First-principles data

Compound & Symmetry & Theory & Remark & K/μ & P-wave velocity VP [km s⁻¹] & Transverse wave speed cT [km s⁻¹] & Debye sound velocity vD [km s⁻¹] & Debye temperature (ΘD) [K] & Amorphous limit of the lattice thermal conductivity [W/mK] \\
\hline
Ta15W & Pm-3m & r2SCAN & metallic, and in good metals electrons carry most of the heat & 3.06 & 4.21 & 2.01 & 2.26 & 257 & 0.67 \\